Computed values

[r2SCAN] orthorhombic gallium niobate (GaNbO4) in Pnc2, orthorhombic, (010) face, 9.3 Å thin film: electron affinity (EA) = 5.50 eV
[HSEsol] NaIrS2 in P-3m1, (10-10) surface, 15.7 Å film: electron affinity (EA) = 3.97 eV
[HSE06] KLi2Sb, (010) film, about 14 Å thick (on the ordered crystal's own axes), with Ag for the outermost Li: electron affinity (EA) = 2.34 eV
[r2SCAN] (010) monoclinic InAl2NAs2 surface in Cm, monoclinic, 5.6 Å thin film: electron affinity (EA) = 4.29 eV